| Crystal | Space group | System | Theory | Remark | Arsenic-75 quadrupolar coupling constant CQ [MHz] | Voronoi atomic spin population ρ [electrons] |
|---|---|---|---|---|---|---|
| zinc-blende GaAs | F-43m, no. 216 | complex of a H interstitial and antisite As on the Ga sublattice, charge 0, spin 1/2, about C3v symmetry, nucleus: As with 1 H at 1.56 Å and 3 As at 2.52 Å, part of the defect, 2.52 Å from the atom with the most spin | DD-PBE0 on HSE06 geometries | this charge is never the stable one | -69.2 | 0.094 |